Simulation summary

1. In3Al2GaP3As3(010) in Cm, 6.1 Å thick: LDA electron affinity 4.89 eV
2. Ge3Sn(11-20) in R3m, 8.5 Å film with H-terminated surfaces: PBE electron affinity 3.86 eV
3. In2GaAs3(11-20) in P3m1, 6.3 Å thick: PBEsol electron affinity 4.65 eV
4. SnSe2(110) in I-42d, 13.4 Å thick: HSE06@PBE electron affinity 4.73 eV; vs measured: SnSe2 (P-3m1): electron affinity = 5.18 eV (n-type)
5. SiGe5C6 in P31m, (10-10) surface, 14.3 Å film: HSE06 electron affinity 4.13 eV
6. sapphire (Al2O3), (0001)-oriented surface, 8.7 Å thick: r2SCAN+D4 electron affinity 1.33 eV; vs measured: Al2O3 (amorphous): electron affinity = 3 eV
7. Na2ReI4Br2, sheet: r2SCAN electron affinity 4.89 eV
8. GeAsSe in Pnna, two-dimensional crystal, 2L: PBE+D3(BJ) electron affinity 3.93 eV
9. MgHg2S2Se(11-20) in P3m1, 6.3 Å thick: HSE06 electron affinity 3.91 eV
10. Ga2AlP3 in I-4m2, (100) surface, 7.7 Å film: PBEsol electron affinity 4.32 eV
11. CdZnCl4, sheet: PBE electron affinity 3.84 eV
12. Li9Bi2Sb(001) in Immm, 7.0 Å thick: PBEsol electron affinity 3.63 eV
13. TlI, (110)-cut slab, ≈15-Å-thick layer: PBEsol electron affinity 3.92 eV
14. AlSb(110), 4.4 Å thick: SCAN electron affinity 3.74 eV; vs measured: electron affinity = 3.6 eV (single crystal, (110) face, 300 K)
15. ScInAl2N4 in Imma, (110) surface, 6.5 Å film: PBEsol electron affinity 3.07 eV
16. LuVAs2Cl2 in Pm, two-dimensional crystal, 2L: vdW-DF-C09 (remark: doubtful) electron affinity 5.10 eV